Relaxed structures from a DFT study of As on B's site next to As on B's site in BAs (F-43m)

They can include metastable forms and reference structures, such as a clean host or a free molecule. Learned potentials proposed many of the starting structures, and made any amorphous part.

A periodic cell (As130B126, charge +1, net moment 1 μB), relaxed in r2SCAN:
256
Lattice="-9.5691 9.5691 9.5691 9.5691 -9.5691 9.5691 9.5691 9.5691 -9.5691" pbc="T T T"
B 9.566 9.568 -9.562
As 8.376 8.373 -8.369
B 7.181 9.57 -7.181
As 5.992 8.373 -5.991
As 10.757 8.373 -5.989
B 9.563 4.798 -4.773
B 7.187 7.178 -4.796
B 11.943 7.178 -4.799
B 4.806 9.571 -4.804
As 8.372 3.589 -3.587
As 13.163 3.599 -3.578
As 6.002 5.977 -3.606
As 10.756 5.988 -3.587
As 3.628 8.367 -3.621
As 8.375 8.374 -3.592
As 5.987 10.766 -3.592
As 3.588 13.157 -3.586
B 4.786 2.391 -2.388
B 9.564 2.408 -2.374
B 14.355 2.389 -2.39
B 7.183 4.782 -2.394
B 11.946 4.786 -2.394
B 4.824 7.174 -2.419
B 9.565 7.181 -2.391
B 2.447 9.575 -2.436
B 7.183 9.572 -2.395
B 4.794 11.966 -2.396
B 2.394 14.354 -2.39
As 1.363 8.232 -1.349
As 8.376 1.192 -1.192
As 13.159 1.197 -1.186
As 6.002 3.573 -1.198
As 10.758 3.593 -1.186
As 15.539 3.583 -1.193
As 3.668 5.94 -1.241
As 8.375 5.98 -1.196
As 13.131 5.975 -1.203
As 5.994 8.372 -1.2
As 10.757 8.375 -1.197
As 3.609 10.767 -1.197
As 1.199 13.163 -1.19
As 1.185 17.941 -1.183
B 2.503 7.124 -0.052
B 14.357 -0.001 0.005
B 2.401 2.381 -0.001
B 7.187 2.381 0.003
B 11.939 2.374 0.004
B 16.742 2.39 -0.001
B 14.282 4.729 -0.013
B 4.823 4.759 -0.001
B 9.566 4.787 0.006
B 7.184 7.177 0
B 11.948 7.176 -0.001
B 4.8 9.57 0
B 9.567 9.569 0.001
B 2.447 12.006 -0.005
B 0.003 14.357 0.003
As -0.065 9.387 0.183
As 1.42 5.761 1.025
As 3.589 -1.197 1.197
As 13.158 -1.196 1.198
As 1.198 1.192 1.195
As 5.999 1.177 1.197
As 10.754 1.184 1.198
As 15.549 1.195 1.198
As 3.645 3.539 1.194
As -1.195 3.578 1.195
As 8.376 3.584 1.198
As 13.118 3.559 1.198
As 5.995 5.976 1.196
As 10.758 5.98 1.199
As 3.61 8.37 1.2
As 8.376 8.373 1.197
As 5.994 10.77 1.198
As -1.196 13.165 1.196
As 3.628 13.191 1.203
As 1.199 15.553 1.199
As 1.363 10.919 1.338
As 0.106 7.298 2.272
B 4.787 -2.39 2.392
B 9.569 -2.388 2.393
B 14.356 -2.391 2.391
B 2.39 -0.002 2.388
B 7.185 -0.011 2.394
B 11.959 -0.004 2.392
B 0.003 2.388 2.391
B 4.818 2.36 2.396
B 9.567 2.386 2.395
B 14.338 2.382 2.388
B 2.471 4.712 2.405
B 7.184 4.781 2.395
B 11.946 4.776 2.395
B 4.803 7.173 2.398
B 9.567 7.177 2.393
B 2.503 9.622 2.446
B 7.184 9.57 2.394
B 0.003 12.003 2.426
B 4.824 11.989 2.396
B -2.395 14.355 2.394
B 2.399 14.363 2.395
B 0 16.747 2.389
As 3.59 -3.581 3.59
As 8.376 -3.583 3.588
As 5.98 -1.197 3.588
As 10.768 -1.198 3.587
As -1.196 1.196 3.586
As 3.587 1.191 3.581
As 8.374 1.191 3.589
As 13.155 1.189 3.587
As 1.202 3.578 3.586
As 5.991 3.582 3.588
As 10.758 3.583 3.591
As 15.531 3.574 3.586
As 3.615 5.973 3.597
As 8.376 5.982 3.588
As 13.132 5.974 3.596
As 5.995 8.374 3.594
As 10.758 8.371 3.59
As -1.204 10.769 3.585
As 3.668 10.811 3.63
As 1.203 13.185 3.617
As -1.193 15.551 3.584
As -1.29 5.902 3.668
As 1.42 8.545 3.809
B 4.787 -4.78 4.784
B 7.174 -2.393 4.785
B 11.968 -2.394 4.777
B -0.002 0.001 4.78
B 4.768 -0.006 4.772
B 9.572 -0.002 4.782
B -2.391 2.393 4.781
B 2.395 2.389 4.784
B 7.179 2.388 4.783
B 11.963 2.391 4.785
B 0.009 4.767 4.803
B 4.8 4.778 4.792
B 9.568 4.789 4.781
B 14.346 4.787 4.783
B -2.426 7.203 4.808
B 7.184 7.175 4.789
B 11.946 7.175 4.794
B 0.004 9.609 4.833
B 4.823 9.571 4.811
B 9.566 9.564 4.783
B -2.4 11.961 4.788
B 2.404 11.977 4.799
B -4.782 14.355 4.781
B 2.471 7.165 4.858
As 8.372 -5.981 5.982
As 5.973 -3.583 5.98
As 10.772 -3.616 5.954
As 3.555 -1.196 5.957
As 8.373 -1.195 5.974
As 1.191 1.197 5.977
As 5.956 1.199 5.959
As 10.769 1.191 5.977
As -1.195 3.577 5.993
As 3.586 3.591 5.979
As 8.372 3.599 5.971
As -3.607 5.984 5.996
As 1.202 5.984 5.992
As 5.991 5.982 5.988
As 10.758 5.979 5.987
As -1.195 8.375 5.992
As 3.645 8.377 6.031
As 8.376 8.372 5.986
As -3.599 10.763 5.988
As 1.204 10.8 6.014
As 6.002 10.768 5.998
B 4.729 -2.395 7.136
B 9.572 -2.425 7.136
B 7.138 -0.007 7.142
B 7.169 -4.787 7.178
B 11.973 -4.798 7.162
B 2.378 0.001 7.17
B 0 2.388 7.182
B 4.774 2.394 7.177
B 9.577 2.41 7.16
B -2.391 4.789 7.177
B 2.395 4.786 7.182
B 7.179 4.787 7.182
B -4.8 7.182 7.188
B 0.003 7.18 7.182
B 4.818 7.174 7.21
B 9.567 7.175 7.184
B -2.396 9.571 7.18
B 2.401 9.571 7.189
B 7.187 9.567 7.189
As 10.773 -6.013 8.34
As 5.9 -1.191 8.306
As 8.26 1.293 8.278
As 8.376 -8.376 8.378
As 8.365 -3.584 8.371
As -1.194 1.195 8.375
As 3.565 1.204 8.366
As -3.582 3.593 8.373
As 1.191 3.593 8.373
As 5.956 3.611 8.371
As -5.983 5.983 8.381
As -1.196 5.984 8.374
As 3.587 5.989 8.38
As 8.374 5.981 8.379
As -3.589 8.372 8.375
As 1.198 8.375 8.378
As 5.999 8.373 8.393
As -5.979 10.757 8.373
B 6.973 -2.476 9.447
B 9.573 -4.832 9.53
B 4.752 0.01 9.561
B -2.386 2.396 9.567
B 2.378 2.4 9.569
B 7.138 2.428 9.577
B -4.763 4.805 9.568
B -0.002 4.79 9.569
B 4.768 4.798 9.576
B -7.179 7.178 9.574
B -2.388 7.182 9.569
B 2.39 7.182 9.572
B 7.185 7.176 9.581
B -4.781 9.565 9.571
B -0.003 9.563 9.571
As 5.88 -3.659 10.745
As 3.567 -1.194 10.764
As 1.188 1.198 10.764
As 5.9 1.264 10.761
As -1.194 3.593 10.765
As 3.555 3.613 10.766
As -3.577 5.992 10.766
As 1.188 5.99 10.766
As 5.98 5.982 10.767
As -1.193 8.37 10.766
As 7.616 -1.417 10.987
B 7.143 -4.807 11.936
B 4.745 -2.397 11.968
B 2.378 0.002 11.963
B 6.973 0.123 12.046
B -0.004 2.392 11.958
B 4.729 2.434 11.965
B -2.382 4.797 11.961
B 2.373 4.8 11.961
As 5.88 -1.174 13.229
As -1.194 1.197 13.159
As 3.561 1.204 13.164
As -3.567 3.607 13.162
As 1.187 3.588 13.151
As 5.973 3.59 13.153
As 3.59 5.98 13.152
B -0.006 4.774 14.341
B 4.713 0.014 14.41
B -2.386 2.395 14.357
B 2.377 2.395 14.353
As 1.189 1.187 15.546
As 3.594 3.579 15.54
As 3.549 -1.197 15.581
B -0.005 2.375 16.731
B 2.37 -0.003 16.765

A periodic cell (As130B126, charge +1, net moment 1 μB), relaxed in HSE06:
256
Lattice="-9.5425 9.5425 9.5425 9.5425 -9.5425 9.5425 9.5425 9.5425 -9.5425" pbc="T T T"
B 9.541 9.542 -9.536
As 8.352 8.35 -8.349
As 5.978 8.349 -5.98
As 10.725 8.351 -5.975
B 9.537 4.787 -4.756
B 7.168 7.159 -4.784
B 11.906 7.159 -4.787
B 4.798 9.546 -4.798
As 8.348 3.578 -3.579
As 13.126 3.591 -3.566
As 5.986 5.96 -3.598
As 10.727 5.973 -3.574
As 3.626 8.345 -3.62
As 8.35 8.352 -3.583
As 5.971 10.738 -3.585
As 3.577 13.12 -3.577
B 4.772 2.382 -2.383
B 9.537 2.4 -2.369
B 14.315 2.384 -2.381
B 2.399 4.756 -2.401
B 7.162 4.768 -2.389
B 11.912 4.772 -2.385
B 4.812 7.154 -2.414
B 9.537 7.162 -2.383
B 7.162 9.546 -2.39
B 2.45 9.554 -2.448
B 4.781 11.934 -2.391
B 2.387 14.316 -2.384
As 13.121 1.194 -1.184
As 5.986 3.559 -1.197
As 10.727 3.582 -1.183
As 15.497 3.575 -1.187
As 3.666 5.916 -1.24
As 8.35 5.963 -1.193
As 13.093 5.959 -1.198
As 5.976 8.349 -1.197
As 10.726 8.353 -1.193
As 3.599 10.739 -1.196
As 1.195 13.129 -1.19
As 1.182 17.891 -1.182
B 2.501 7.094 -0.063
B 14.315 -0.001 0.004
B 2.392 2.376 -0.002
B 7.168 2.373 0.002
B 11.906 2.369 0.002
B 16.696 2.384 0
B 4.812 4.742 -0.003
B 14.248 4.722 -0.006
B 9.537 4.773 0.006
B 7.162 7.156 0
B 11.912 7.156 -0.001
B 4.784 9.544 -0.001
B 9.538 9.543 0
B 2.45 11.991 -0.011
B 0.002 14.317 0.003
As 0.099 9.298 0.245
As 1.386 5.765 1.031
As 3.578 -1.193 1.193
As 8.352 -1.193 1.193
As 13.121 -1.193 1.193
As 1.194 1.19 1.192
As 5.978 1.177 1.193
As 10.725 1.182 1.195
As 15.504 1.192 1.194
As 3.626 3.536 1.188
As -1.194 3.57 1.194
As 8.35 3.574 1.195
As 13.083 3.55 1.195
As 5.976 5.959 1.193
As 10.726 5.963 1.196
As 3.592 8.35 1.193
As 8.35 8.35 1.193
As 5.976 10.74 1.193
As -1.194 13.13 1.193
As 3.626 13.163 1.198
As 1.194 15.509 1.195
As 1.386 10.934 1.356
As 0.1 7.401 2.141
B 4.773 -2.382 2.385
B 9.541 -2.38 2.385
B 2.384 -0.001 2.383
B 7.162 -0.008 2.387
B 11.926 -0.003 2.385
B 16.705 0.001 2.378
B 0.002 2.382 2.384
B 4.798 2.358 2.39
B 9.539 2.38 2.388
B 14.3 2.377 2.382
B 2.45 4.708 2.397
B 7.162 4.767 2.39
B 11.91 4.763 2.388
B 4.784 7.155 2.388
B 9.538 7.156 2.387
B 7.162 9.543 2.387
B 2.501 9.605 2.449
B -0.003 11.977 2.425
B 4.812 11.957 2.389
B 2.392 14.323 2.388
B -0.002 16.7 2.38
As 3.579 -3.57 3.58
As 8.353 -3.573 3.577
As 5.962 -1.192 3.578
As 10.737 -1.194 3.576
As -1.194 1.193 3.575
As 3.577 1.189 3.573
As 8.348 1.189 3.579
As 13.119 1.187 3.575
As 1.195 3.571 3.576
As 5.971 3.572 3.581
As 10.726 3.573 3.581
As 15.49 3.569 3.576
As -1.254 5.916 3.627
As 3.599 5.96 3.583
As 8.351 5.963 3.58
As 13.092 5.955 3.588
As 5.976 8.35 3.584
As 10.726 8.347 3.58
As -1.205 10.732 3.576
As 3.666 10.783 3.627
As 1.2 13.152 3.612
As -1.189 15.509 3.573
As 1.386 8.512 3.778
B 4.772 -4.767 4.77
B 14.315 -4.769 4.768
B 7.153 -2.386 4.77
B 11.934 -2.388 4.762
B -0.004 0.002 4.766
B 4.757 -0.004 4.763
B 9.545 -0.002 4.768
B -2.384 2.389 4.766
B 2.387 2.383 4.771
B 7.158 2.38 4.775
B 11.929 2.385 4.769
B 0.005 4.763 4.78
B 4.781 4.765 4.778
B 9.539 4.772 4.771
B 14.306 4.773 4.77
B 2.45 7.146 4.834
B -2.412 7.171 4.788
B 7.162 7.153 4.776
B 11.91 7.155 4.78
B 4.812 9.545 4.801
B 9.537 9.537 4.77
B -0.003 9.581 4.82
B -2.396 11.928 4.772
B 2.399 11.943 4.787
As 10.742 -3.612 5.933
As 3.54 -1.191 5.936
As 8.348 -5.963 5.965
As 5.954 -3.573 5.961
As 8.348 -1.192 5.956
As 1.184 1.195 5.959
As 5.947 1.19 5.955
As 10.737 1.19 5.957
As -1.192 3.575 5.968
As 3.577 3.579 5.964
As 8.35 3.582 5.961
As -3.595 5.967 5.974
As 1.195 5.967 5.972
As 5.971 5.962 5.971
As 10.726 5.961 5.97
As -1.194 8.349 5.973
As 8.35 8.348 5.969
As 3.626 8.355 6.007
As -3.588 10.73 5.968
As 5.986 10.74 5.984
As 1.2 10.769 5.995
B 4.706 -2.392 7.108
B 9.539 -2.424 7.109
B 2.368 0.002 7.149
B 7.131 -0.014 7.141
B 9.548 2.394 7.149
B 7.147 -4.771 7.157
B -0.004 2.385 7.158
B 4.764 2.384 7.159
B -2.384 4.777 7.154
B 2.387 4.772 7.16
B 7.158 4.768 7.163
B -4.785 7.161 7.166
B 0.002 7.159 7.161
B 4.798 7.153 7.184
B 9.539 7.155 7.163
B -2.389 9.543 7.159
B 2.392 9.544 7.167
B 7.168 9.541 7.17
As 10.928 -1.355 8.151
As 10.742 -5.995 8.317
As 5.864 -1.194 8.278
As -1.192 1.194 8.349
As 3.55 1.202 8.341
As 8.288 1.241 8.302
As -3.571 3.585 8.348
As 1.184 3.584 8.348
As -1.194 5.968 8.35
As -5.964 10.727 8.349
As 8.353 -8.352 8.356
As 8.337 -3.575 8.353
As 5.947 3.588 8.353
As -5.966 5.968 8.356
As 3.577 5.97 8.354
As 8.348 5.963 8.354
As -3.581 8.349 8.351
As 5.978 8.35 8.366
As 1.194 8.351 8.353
As -1.189 10.73 8.352
B 6.921 -2.486 9.442
B 9.539 -4.82 9.504
B 4.73 0.009 9.534
B -2.381 2.39 9.539
B 2.368 2.394 9.541
B -4.744 4.798 9.539
B -0.004 4.777 9.541
B 4.757 4.78 9.547
B -7.159 7.158 9.546
B -2.38 7.165 9.542
B 2.384 7.16 9.544
B -4.77 9.539 9.544
B -0.002 9.537 9.544
B 7.131 2.402 9.557
B 7.162 7.156 9.551
As 5.864 -3.65 10.734
As 3.556 -1.193 10.736
As 7.627 -1.193 10.736
As 1.183 1.194 10.733
As 5.864 1.265 10.737
As -1.192 3.583 10.734
As 3.54 3.607 10.734
As -3.565 5.98 10.736
As 1.182 5.975 10.734
As 5.962 5.965 10.735
B 7.131 -4.788 11.914
B 4.73 -2.395 11.938
B 2.37 0.001 11.93
B -0.005 2.384 11.923
B 4.706 2.435 11.935
B -2.375 4.784 11.927
B 2.363 4.788 11.927
B 7.153 4.773 11.929
B 4.773 7.158 11.925
B 6.921 0.101 12.029
As -1.192 1.194 13.122
As 3.551 1.198 13.127
As -3.556 3.598 13.126
As 1.184 3.574 13.112
As 5.954 3.582 13.116
As 3.579 5.963 13.113
As 5.864 -1.192 13.193
B -2.38 2.389 14.318
B 2.37 2.385 14.314
B -0.006 4.757 14.298
B 4.706 0.007 14.363
As 3.54 -1.195 15.535
As 1.184 1.184 15.503
As 3.584 3.566 15.495
B 2.363 -0.002 16.716
B -0.006 2.37 16.685

A periodic cell (As130B126), relaxed in HSE06:
256
Lattice="-9.5425 9.5425 9.5425 9.5425 -9.5425 9.5425 9.5425 9.5425 -9.5425" pbc="T T T"
B 9.538 9.542 -9.533
As 8.352 8.35 -8.345
B 7.161 9.544 -7.161
As 5.976 8.35 -5.976
As 10.727 8.351 -5.972
B 9.538 4.784 -4.76
B 7.169 7.158 -4.784
B 11.91 7.159 -4.785
B 4.793 9.544 -4.792
As 8.349 3.578 -3.578
As 13.127 3.591 -3.567
As 5.987 5.96 -3.599
As 10.726 5.971 -3.577
As 3.618 8.346 -3.611
As 8.351 8.352 -3.582
As 5.97 10.738 -3.584
As 3.578 13.121 -3.578
B 4.774 2.385 -2.381
B 9.539 2.401 -2.368
B 14.316 2.382 -2.384
B 2.4 4.758 -2.401
B 7.164 4.769 -2.388
B 11.913 4.774 -2.386
B 4.813 7.154 -2.416
B 9.539 7.162 -2.384
B 2.439 9.549 -2.433
B 7.162 9.546 -2.389
B 4.779 11.933 -2.389
B 2.386 14.314 -2.383
As 1.355 8.219 -1.344
As 13.121 1.193 -1.184
As 5.986 3.562 -1.195
As 10.728 3.583 -1.183
As 15.496 3.572 -1.189
As 3.664 5.923 -1.242
As 8.351 5.964 -1.193
As 13.096 5.958 -1.199
As 5.976 8.35 -1.197
As 10.729 8.352 -1.193
As 3.595 10.738 -1.195
As 1.194 13.125 -1.19
As 1.179 17.891 -1.177
B 2.501 7.098 -0.064
B 14.317 -0.001 0.005
B 2.393 2.376 -0.001
B 7.168 2.374 0.003
B 11.901 2.364 0.004
B 16.697 2.385 0
B 4.811 4.746 -0.003
B 14.233 4.703 -0.013
B 9.539 4.774 0.006
B 7.162 7.157 0
B 11.916 7.156 0
B 4.782 9.543 0
B 9.539 9.543 0
B 2.439 11.977 -0.005
B 0.003 14.316 0.003
B 2.382 16.7 0.006
As -0.038 9.255 0.289
As 1.414 5.748 1.024
As 3.579 -1.193 1.194
As 13.121 -1.193 1.194
As 1.194 1.191 1.192
As 5.982 1.174 1.193
As 10.721 1.178 1.195
As 15.505 1.194 1.196
As 3.633 3.531 1.191
As 13.076 3.542 1.195
As -1.195 3.573 1.195
As 8.352 3.574 1.195
As 5.976 5.96 1.193
As 10.728 5.964 1.196
As 3.591 8.347 1.196
As 8.352 8.351 1.193
As 5.976 10.741 1.194
As 3.618 13.155 1.198
As 1.195 15.508 1.196
As 1.355 10.887 1.324
As 0.173 7.403 2.14
B 4.774 -2.383 2.386
B 9.542 -2.382 2.386
B 14.317 -2.385 2.384
B 2.383 -0.001 2.382
B 7.165 -0.011 2.388
B 11.925 -0.005 2.386
B 0.002 2.384 2.384
B 4.804 2.354 2.389
B 9.538 2.379 2.389
B 14.297 2.375 2.385
B 2.46 4.698 2.399
B 7.162 4.769 2.388
B 11.91 4.761 2.389
B 4.785 7.155 2.389
B 9.539 7.158 2.385
B 7.162 9.544 2.386
B 2.501 9.608 2.446
B 0.007 11.969 2.415
B 4.813 11.96 2.39
B -2.386 14.312 2.385
B 2.393 14.322 2.389
B 0 16.7 2.383
As 3.58 -3.571 3.58
As 8.354 -3.571 3.579
As 5.963 -1.193 3.58
As 10.737 -1.195 3.578
As -1.194 1.195 3.576
As 3.577 1.189 3.572
As 8.349 1.188 3.58
As 13.117 1.186 3.577
As 1.193 3.573 3.579
As 5.974 3.573 3.58
As 10.726 3.573 3.582
As 15.491 3.569 3.572
As -1.256 5.93 3.613
As 3.601 5.958 3.586
As 8.352 5.966 3.577
As 13.093 5.957 3.586
As 10.728 8.347 3.58
As 5.976 8.351 3.583
As -1.201 10.737 3.569
As 3.664 10.786 3.62
As 1.2 13.147 3.605
As -1.189 15.507 3.572
As 1.414 8.519 3.795
B 4.775 -4.765 4.773
B 7.156 -2.384 4.774
B 11.935 -2.388 4.764
B -0.002 0.003 4.767
B 4.756 -0.003 4.762
B 9.546 -0.002 4.77
B -2.386 2.39 4.767
B 2.386 2.384 4.769
B 7.158 2.382 4.773
B 11.928 2.384 4.772
B -0.004 4.765 4.778
B 4.784 4.766 4.778
B 9.538 4.776 4.767
B 14.307 4.774 4.77
B 2.46 7.145 4.846
B -2.417 7.176 4.789
B 7.162 7.155 4.775
B 11.91 7.154 4.783
B 4.811 9.546 4.797
B 9.539 9.538 4.77
B 0.001 9.581 4.818
B -2.391 11.926 4.773
B 2.4 11.944 4.785
B -4.767 14.313 4.766
As 10.742 -3.604 5.939
As 3.546 -1.192 5.941
As 5.945 1.193 5.949
As 8.349 -5.964 5.966
As 5.958 -3.571 5.966
As 8.351 -1.189 5.962
As 1.186 1.195 5.961
As 10.737 1.191 5.961
As -1.191 3.574 5.969
As 3.576 3.58 5.963
As 8.351 3.587 5.956
As -3.594 5.971 5.974
As 1.193 5.965 5.97
As 5.974 5.964 5.971
As 10.726 5.962 5.971
As -1.195 8.349 5.971
As 8.352 8.348 5.969
As 3.633 8.353 6.012
As -3.589 10.732 5.972
As 5.986 10.738 5.981
As 1.2 10.769 5.994
B 4.719 -2.384 7.12
B 9.55 -2.414 7.117
B 7.129 0.002 7.132
B 9.544 2.401 7.142
B 7.152 -4.772 7.16
B 2.372 0.002 7.15
B -0.004 2.384 7.16
B 4.763 2.387 7.157
B -2.386 4.776 7.154
B 2.386 4.774 7.159
B 7.158 4.771 7.161
B -4.788 7.159 7.168
B 0.002 7.16 7.159
B 4.804 7.155 7.189
B 9.538 7.155 7.165
B -2.388 9.543 7.159
B 2.393 9.544 7.167
B 7.168 9.541 7.17
As 10.742 -5.993 8.317
As 8.342 -3.568 8.349
As 5.89 -1.184 8.287
As 3.558 1.2 8.344
As 8.28 1.258 8.285
As -3.572 3.585 8.348
As 1.186 3.583 8.348
As -1.194 5.967 8.348
As -3.58 8.348 8.35
As 8.353 -8.351 8.356
As -1.19 1.193 8.351
As 5.945 3.594 8.35
As -5.968 5.967 8.358
As 3.577 5.971 8.355
As 8.349 5.963 8.355
As 1.194 8.351 8.352
As 5.982 8.35 8.37
As -5.964 10.727 8.351
As -1.189 10.73 8.352
B 6.945 -2.471 9.425
B 9.544 -4.817 9.505
B 4.743 0.008 9.535
B -2.381 2.39 9.54
B 2.372 2.393 9.541
B 7.129 2.411 9.542
B -4.75 4.793 9.542
B -0.002 4.777 9.541
B 4.756 4.782 9.546
B -2.381 7.162 9.542
B 2.383 7.162 9.544
B -4.768 9.538 9.544
B -0.004 9.534 9.544
B 7.165 7.156 9.555
As 5.856 -3.664 10.711
As 3.562 -1.193 10.736
As 1.186 1.194 10.734
As 5.89 1.257 10.728
As -1.191 3.583 10.734
As 3.546 3.602 10.736
As 8.351 3.582 10.732
As -3.567 5.977 10.736
As 1.185 5.973 10.735
As 5.963 5.963 10.736
As -1.191 8.346 10.736
As 7.518 -1.489 11.032
B 7.126 -4.788 11.91
B 4.734 -2.394 11.937
B 2.374 0.001 11.93
B -0.004 2.385 11.924
B 4.719 2.424 11.928
B -2.373 4.785 11.928
B 2.367 4.786 11.927
B 6.945 0.119 12.015
As -1.191 1.194 13.122
As 3.553 1.2 13.128
As -3.555 3.6 13.126
As 1.184 3.578 13.115
As 5.958 3.577 13.114
As 3.58 5.963 13.114
As 5.856 -1.168 13.207
B -2.378 2.389 14.317
B 2.371 2.387 14.312
B -0.004 4.761 14.302
B 4.69 0.014 14.383
As 3.533 -1.194 15.544
As 1.185 1.184 15.503
As 3.584 3.568 15.495
B 2.359 -0.003 16.722
B -0.004 2.369 16.685
